We ran DFT-r2SCAN on KB$_{3}$N$_{2}$H$_{12}$ (Cmcm, No. 63) and found that its gap slope with pressure is -329 meV/GPa, its theoretical gap slope with log volume is 3.28 eV, its theoretical least direct gap slope with log volume is 3.28 eV and its hydrostatic bulk modulus is 10.0 GPa. We ran DFT-r2SCAN on CeTm3S6 (P21/m) and found that its nearest neighbours (Tm–S) is 2.62 Å and its nearest neighbours (Ce–S) is 2.90 Å. We ran DFT-r2SCAN on Mg$_{4}$ZnGa (P4/mmm, No. 123) and found that its elastic constant (C11) is 69.2 GPa, its elastic constant (C12) is 32.3 GPa, its elastic constant (C13) is 43.7 GPa, its elastic constant (C33) is 54.4 GPa, its elastic constant (C44) is 32.0 GPa and its elastic constant (C66) is 31.1 GPa. When RaSrMnAmO$_{6}$ (F$\bar{4}$3m, No. 216) is calculated with r2SCAN+U, the quadrupole coupling size (O) is 4.61 MHz and the highest NQR line (O) is 1.36 MHz.